[r²SCAN] AgZnInSe3 [No. 8]: high-frequency dielectric constant ε∞ (r2SCAN) = 7.80
[r²SCAN] HoCu2Si2 [No. 139]: ΔHf = -0.6 eV per atom
[HSE] BeGeN2 [No. 26]: Nv*K* (electrons, HSE06) = 1, HSE06 electron effective mass along the lightest direction = 0.26 m_e, effective mass m* of electrons along the axis of largest mass from the HSE06 hybrid functional = 0.39 m_e, minimum vertical separation between the two lowest conduction bands near the CBM (HSE06) = 1.26 eV, assured Nv*K* for electrons (HSE06) = 1, assured DOS mass md* for electrons from HSE06 = 0.31 m_e
[r²SCAN] Mo16Ni31Ir [No. 42]: mass per unit volume = 10.13 g cm⁻³, energy above the convex hull of competing phases = 12 meV per atom, cohesive energy (E_coh) = 5.08 eV per atom, density of states at the Fermi energy = 0.69 per eV per atom